compound & system & functional & remark & segregation energy relative to the equivalent site in bulk CuAl2 (negative if bound), most stable site [eV] \\
\hline
Cl substituting for Cu at the Σ5 (310)[001] symmetric tilt grain boundary in θ-CuAl2 & 1.1 at/nm² of solute & RPBE & not checked against measurements; may include another fault beside the boundary & -0.65 \\